Calculations on B at the Si position in 3C-SiC (space group F-43m) (3C polytype, charge 0, spin 1/2, about C3v symmetry, nucleus: Si with 4 C at 1.88 to 1.91 Å, 4.9 Å from the atom with the most spin, mean of 3 alike) with DFT-HSE06 (remark: the isotropic part lacks core polarization) yield a weakest principal silicon-29 hyperfine coupling of -2.06 MHz, a middle principal silicon-29 HFC value by magnitude of -2.18 MHz and a largest-magnitude principal component of A(²⁹Si) of -9.00 MHz.

Calculations on Sn at the Si position adjacent to F at the O position in α-quartz SiO2 (charge 0, spin 1/2, about C1 symmetry, nucleus: Si with 4 O at 1.59 to 1.62 Å, 3.31 Å from the atom with the most spin) with DFT-HSE06 (remark: the isotropic part lacks core polarization) yield a weakest principal silicon-29 hyperfine coupling of -4.97 MHz, a middle principal silicon-29 HFC value by magnitude of -5.38 MHz and a largest-magnitude principal component of A(²⁹Si) of -9.30 MHz.

With DFT-HSE06, we obtain for substitutional Au adjacent to substitutional Al in c-Si (charge -1, spin 1/2, about Cs symmetry, nucleus: Si with 3 Si at 2.32 to 2.37 Å and 1 Au at 2.40 Å, with the most spin, mean of 2 alike) (remark: the isotropic part lacks core polarization) a weakest principal silicon-29 hyperfine coupling of -69.6 MHz, a middle principal silicon-29 HFC value by magnitude of -71.0 MHz and a largest-magnitude principal component of A(²⁹Si) of -139 MHz.

Calculations on Mg at the Si position in β-Si3N4 (charge -1, spin 1/2, about Cs symmetry, nucleus: Si with 4 N at 1.73 to 1.74 Å, 3.34 Å from the atom with the most spin, mean of 4 alike) with DFT-HSE06 (remark: the isotropic part lacks core polarization) yield a weakest principal silicon-29 hyperfine coupling of 2.26 MHz, a middle principal silicon-29 HFC value by magnitude of 3.82 MHz and a largest-magnitude principal component of A(²⁹Si) of 3.96 MHz.